First-principles data

corundum (alumina), C_Al–Zn_Al pair, charge-state-specific ground-state geometry by HSE06 (remark: its two charges lie on unlike sites or axes; not checked against measurements) → (+/0) level relative to the valence band maximum 1.09 eV, dε(+1/0)/dP, referenced to the VBM -7 meV/GPa, d(E_C − E_T)/dp, +1/0 level 58 meV/GPa
silicon carbodiimide nitride (Si2CN4) in Aea2, orthorhombic, Re_Si center by DD-RSH-CAM (remark: spin-orbit coupling matters here, and is left out; less sure for a partly filled d or f shell) → (2+/+) level relative to the valence band maximum 1.32 eV, (2+/+) level's depth below the conduction band minimum 6.14 eV, (+/0) level relative to the valence band maximum 3.14 eV, (+/0) level's depth below the conduction band minimum 4.32 eV, (0/−) level relative to the valence band maximum 4.74 eV, (0/−) level's depth below the conduction band minimum 2.72 eV
baddeleyite-type hafnium oxide, S_O–V_O pair, at O sites with 3 Hf neighbors (average 2.08 Å) and 3 Hf neighbors (average 2.08 Å), spin moment 0 μB in the 0 charge state and 1 μB in the -1 charge state, with the 0 charge state in a metastable structure by HSE06 (remark: one charge is never the lowest (negative U)) → (0/−) level relative to the valence band maximum 5.34 eV, (0/−) level's depth below the conduction band minimum 0.38 eV
ZrSiO4 in I41/amd, interstitial P by G0W0@r2SCAN + r2SCAN relaxation energies (remark: a lower state may be missing; an unsure finite-size correction; the host's gap may be too narrow; not converged with the cell's size; not checked against measurements) → (3+/+) level relative to the valence band maximum 4.19 eV
monoclinic zirconia in P2_1/c, monoclinic, Zr_i center, spin-polarized, total moment 1 μB at charge state +3 and 0 μB at charge state +2 by HISS (remark: this method missed its lab check) → (3+/2+) level relative to the valence band maximum 4.41 eV, (3+/2+) level's depth below the conduction band minimum 1.72 eV
silicon (Si), S_Si–O_i pair, spin-polarized, total moment 0 μB at charge state +2 and 1 μB at charge state +1 by DD-r2SCAN → (2+/+) level relative to the valence band maximum 0.38 eV, (2+/+) level's depth below the conduction band minimum 0.76 eV
zinc-blende SiGe in F-43m, Nb on Si's site, an ordered alloy, in its lowest form at each charge by r2SCAN (remark: not checked against measurements) → (0/−) level relative to the valence band maximum 0.24 eV, dε(0/-1)/dP, referenced to the VBM 2 meV/GPa, d(E_C − E_T)/dp, 0/-1 level -19 meV/GPa
extra Rh atom in phosphosilicate glass with one P to eight Si, mean over the most stable site of each cell by HSE06 on r2SCAN geometries (remark: not checked against measurements; the glass is a bond-switching model) → (2+/+) level relative to the valence band maximum 1.64 eV, (+/0) level relative to the valence band maximum 4.00 eV, (0/−) level relative to the valence band maximum 4.84 eV
Au_i in amorphous SiO2, mean over the most stable site of each cell by DD-PBE0 on r2SCAN geometries (remark: not checked against measurements; a learned potential made the glass) → (2+/+) level relative to the valence band maximum 1.73 eV, (+/0) level relative to the valence band maximum 5.94 eV, (0/−) level relative to the valence band maximum 7.43 eV
rhombohedral antimony telluride, B_Te center, Wyckoff position 6c, coordinated by 3 Sb at an average distance of 3.00 Å by HSE06 (remark: an unsure finite-size correction; spin-orbit coupling matters here, and is left out; a charge may not be stable; this method missed its lab check) → (−/3−) level relative to the valence band maximum 0.44 eV, (−/3−) level's depth below the conduction band minimum 0.03 eV
HZO (HfZrO4) in Cmmm, orthorhombic, Re_Zr center by r2SCAN with HSE06 band edges (remark: spin-orbit coupling matters here, and is left out; less sure for a partly filled d or f shell; a charge may not be stable; the carriers may be the host's own; the host's gap may be too narrow) → (2−/3−) level relative to the valence band maximum 5.10 eV, (2−/3−) level's depth below the conduction band minimum 0.20 eV
interstitial metal atom, Mn, in a-SiN:H with hydrogen concentration of 20 at.%, mean over the most stable site of each cell by DD-PBE0 on r2SCAN geometries (remark: not checked against measurements; the glass is a bond-switching model; the guest binds to a flaw of the glass in some cells) → (3+/2+) level relative to the valence band maximum 0.11 eV, (2+/0) level relative to the valence band maximum 2.74 eV
an extra Zn atom in amorphous SiBCN with 8% H, mean over cells' lowest sites by HSE06 on r2SCAN geometries (remark: not checked against measurements; the glass is a bond-switching model; the guest binds to a flaw of the glass in some cells; charge or spin leaves the guest in some cells; a charge between them is left out, as it didn't stay on the guest) → (2+/0) level relative to the valence band maximum 0.75 eV
Zn3MgSe4 in P-43m, cubic, W_i center, alloy with an ordered atomic arrangement by HSE06 (remark: a lower state may be missing; spin-orbit coupling matters here, and is left out; less sure for a partly filled d or f shell; the host's gap may be too narrow; this method missed its lab check) → (3+/2+) level relative to the valence band maximum 0.94 eV, (3+/2+) level's depth below the conduction band minimum 1.70 eV, (2+/+) level relative to the valence band maximum 1.72 eV, (2+/+) level's depth below the conduction band minimum 0.92 eV, (+/0) level relative to the valence band maximum 2.41 eV, (+/0) level's depth below the conduction band minimum 0.23 eV
4H-silicon carbide in P6_3mc, hexagonal, Si_C–N_i pair, charge-state-specific ground-state geometry by DD-r2SCAN (remark: the pair may not be bound; its two charges lie on unlike sites or axes; not checked against measurements) → (+/−) level relative to the valence band maximum 2.45 eV, dε(+1/-1)/dP, referenced to the VBM 24 meV/GPa, d(E_C − E_T)/dp, +1/-1 level -21 meV/GPa
inverse spinel zinc orthostannate in P4122, #91, potassium at the zinc position, Wyckoff 4c, CN = 4 (O), d_avg = 1.99 Å by DD-RSH-CAM (remark: a lower state may be missing; a charge may not be stable; the host's gap may be too wide; this method missed its lab check) → (+/0) level relative to the valence band maximum 1.70 eV, (+/0) level's depth below the conduction band minimum 3.08 eV, (0/−) level relative to the valence band maximum 1.85 eV, (0/−) level's depth below the conduction band minimum 2.93 eV
hexagonal germanium dioxide, vanadium incorporated on the Ge sublattice by G0W0@r2SCAN + r2SCAN relaxation energies (remark: less sure for a partly filled d or f shell; the host's gap may be too narrow; not converged with the cell's size; not checked against measurements) → (+/0) level relative to the valence band maximum 4.05 eV
cubic Sc2O3 in Ia-3, Al on Sc's site, on the Sc site with 6 O neighbours at a mean 2.12 Å, net spin 1 μB at charge +1 and 0 μB at charge 0, in a metastable form at charge +1 by HISS (remark: the host itself traps this carrier about as well; this method missed its lab check) → (+/0) level relative to the valence band maximum 0.84 eV, (+/0) level's depth below the conduction band minimum 5.81 eV
magnesium aluminate spinel, vanadium incorporated on the Mg sublattice by HSE06 (remark: less sure for a partly filled d or f shell; the host's gap may be too narrow; this method missed its lab check) → (3+/2+) level relative to the valence band maximum 1.43 eV, (3+/2+) level's depth below the conduction band minimum 5.75 eV, (2+/+) level relative to the valence band maximum 2.13 eV, (2+/+) level's depth below the conduction band minimum 5.05 eV, (+/0) level relative to the valence band maximum 5.08 eV, (+/0) level's depth below the conduction band minimum 2.10 eV
Ta3N5 in Cmcm, Rh on Ta's site, on the 8f site with 6 N neighbours at a mean 2.09 Å by r2SCAN with HSE06 band edges (remark: less sure for a partly filled d or f shell; a charge may not be stable) → (5+/4+) level relative to the valence band maximum 0.35 eV, (5+/4+) level's depth below the conduction band minimum 1.92 eV, (4+/3+) level relative to the valence band maximum 0.55 eV, (4+/3+) level's depth below the conduction band minimum 1.72 eV, (3+/2+) level relative to the valence band maximum 0.68 eV, (3+/2+) level's depth below the conduction band minimum 1.59 eV
rutile titanium dioxide, Re_Ti center, spin-polarized, total moment 3 μB at charge state 0 and 4 μB at charge state -1 by HISS (remark: the spin is unsure; depends on the cell's size; this method missed its lab check) → (0/−) level relative to the valence band maximum 3.40 eV, (0/−) level's depth below the conduction band minimum 0.76 eV
ZnMgO2 in Pmc2_1, orthorhombic, Ru_Mg center, alloy with an ordered atomic arrangement by HSE06 (remark: less sure for a partly filled d or f shell; a charge may not be stable; the host's gap may be too narrow) → (3+/2+) level relative to the valence band maximum 0.30 eV, (3+/2+) level's depth below the conduction band minimum 3.57 eV
Zn4SeS3 in P-43m, cubic, Cl_Se center, alloy with an ordered atomic arrangement by DD-RSH-CAM (remark: a charge may not be stable; this method missed its lab check) → (0/−) level relative to the valence band maximum 3.70 eV, (0/−) level's depth below the conduction band minimum 0.00 eV
cubic diamond (carbon), Li_C center, spin-polarized, total moment 3 μB at charge state 0 and 2 μB at charge state -1 by HSE06 (remark: the spin is unsure) → (0/−) level relative to the valence band maximum 2.36 eV, (0/−) level's depth below the conduction band minimum 2.94 eV
gallium nitride (GaN), Al_Ga–V_N pair, spin-polarized, total moment 0 μB at charge state +3 and 1 μB at charge state +2 by r2SCAN (remark: one charge is never the lowest (negative U); the pair isn't bound at some charges; this method missed its lab check) → (3+/2+) level relative to the valence band maximum 0.02 eV, (3+/2+) level's depth below the conduction band minimum 2.34 eV
cubic strontium titanate, Zn_Ti center by HSE06 (remark: the host's gap is unsure) → (0/2−) level relative to the valence band maximum 0.72 eV, (0/2−) level's depth below the conduction band minimum 2.61 eV
PZT 50/50 (Pb2ZrTiO6) in R3m, rhombohedral, Rh_Ti center by HSE06 (remark: less sure for a partly filled d or f shell; the host's gap is unsure) → (+/0) level relative to the valence band maximum 0.70 eV, (+/0) level's depth below the conduction band minimum 3.22 eV, (0/−) level relative to the valence band maximum 0.98 eV, (0/−) level's depth below the conduction band minimum 2.93 eV
an extra Ni atom in amorphous Al2SiO5, mean over cells' lowest sites by PBEsol on r2SCAN geometries (remark: not checked against measurements; a learned potential made the glass) → (2+/+) level relative to the valence band maximum 1.23 eV, (+/0) level relative to the valence band maximum 2.22 eV, (0/−) level relative to the valence band maximum 3.67 eV
beta-silicon nitride, O_N–H_i pair, N site with 3 Si ligands, mean bond length 1.74 Å, net spin moment 0 μB when the charge is -2 and 1 μB when it is -3, metastable geometry at charge -2 by r2SCAN (remark: it has rearranged away from the named sites; one charge is never the lowest (negative U); the pair isn't bound at some charges; this method missed its lab check) → (2−/3−) level relative to the valence band maximum 4.81 eV, (2−/3−) level's depth below the conduction band minimum 0.18 eV
diamond-cubic Ge in Fd-3m, Rh on Ge's site, in its lowest form at each charge by r2SCAN (remark: the spin is unsure) → (0/−) level relative to the valence band maximum 0.40 eV, dε(0/-1)/dP, referenced to the VBM -3 meV/GPa, d(E_C − E_T)/dp, 0/-1 level 49 meV/GPa
Al_i in amorphous As2Se3, mean over the most stable site of each cell by PBEsol on r2SCAN geometries (remark: not checked against measurements; a learned potential made the glass; the guest binds to a flaw of the glass in some cells; a charge between them is left out, as it didn't stay on the guest) → (3+/+) level relative to the valence band maximum 0.00 eV
zinc-blende GaSb in F-43m, vacancy of Sb, net spin 1 μB at charge 0 and 0 μB at charge -1 by r2SCAN (remark: one charge is never the lowest (negative U); the same atoms are lower as another defect; this method missed its lab check) → (0/−) level relative to the valence band maximum 0.17 eV, (0/−) level's depth below the conduction band minimum 0.25 eV